First-principles data

[r2SCAN+rVV10] bare Ru(0001), MoF6 adsorbed, 1.01 nm² cell: shortest adsorbate–surface Mo–Ru distance (Mo of the adsorbate, Ru of the surface) = 2.47 angstrom, shortest adsorbate–surface F–Ru distance (F of the adsorbate, Ru of the surface) = 2.12 angstrom, largest relative Mo–F bond length change (elongation) in the adsorbed molecule = 15 %, net Bader charge on the adsorbed molecule = -1.46 e